Calculated properties

rev-vdW-DF2//r2SCAN+rVV10 gives dimethylbis(methylcyclopentadienyl)hafnium adsorbed on a full inhibitor layer of butanethiol (bound by BuSH → C4H9S* + ½ H2; 6.1 per nm²), less one molecule per cell, on bare tungsten(110) (1.48 nm² cell) (remark: not checked against measurements; the reference layer relaxed to a lower form) an energy of molecular adsorption, with negative values meaning bound of -0.58 eV.

transition-state theory on optB88-vdW//r2SCAN+rVV10 predicts that the reaction O-H* + Ru(EtCp)(NC4H4) → O-Ru(EtCp)* + pyrrole (Ru(EtCp)(NC4H4) = (ethylcyclopentadienyl)(pyrrolyl)ruthenium) at a full inhibitor layer of (dimethylamino)trimethylsilane (bound by SiMe3(NMe2) + H* → SiC3H9* + C2H7N; 2.8 per nm²), less one molecule per cell, on amorphous SiO2 with 4.1 OH/nm² (1.45 nm² cell, gas at 10 Pa) (remark: not checked against measurements; one patch of a glass that a learned potential made; the slab has a lower form; with estimated vibrations) has an Arrhenius activation energy for desorption of the gaseous product at 250 °C of 1.21 eV and a log10(k_des/s⁻¹) of the gaseous product at 250 °C of 6.1.

ωB97M-V//r2SCAN+rVV10 gives the reaction CHO2* + H2O → HCOOH + OH* at a full inhibitor layer of HCOOH (bound by HCOOH + OH* → CHO2* + H2O; 6.7 per nm²) on amorphous HfO2 with 6.7 OH/nm² (1.19 nm² cell) (remark: r2SCAN+rVV10 missed its lab check on layers' densities and losses; one patch of a glass that a learned potential made) a reaction energy from the separated reactants to the adsorbed products of -0.25 eV, an overall energy change of reaction from isolated reactants to isolated products of 0.64 eV and an energy cost of desorbing the volatile by-product of 0.89 eV.

transition-state theory on rev-vdW-DF2//r2SCAN+rVV10 predicts that HfCl4 adsorbed on a full inhibitor layer of aniline (bound by aniline → C6H6N* + ½ H2; 4.0 per nm²), less one molecule per cell, on O-precovered Ru(0001) (θ = 0.25 ML, hcp hollows, 2×2 structure) (1.76 nm² cell, gas at 10 Pa) (remark: not checked against measurements; with estimated vibrations) has a log10 θ_mol,eq (fractional, non-reactive) at 250 °C of 0.0.